First-principles data

the tetragonal LaPdNiGe2 (100) surface [No. 129] (4.2 Å film) was studied in optB86b-vdW, where its density of states within about 0.2 eV of the Fermi level equals 0.797 states/eV per atom.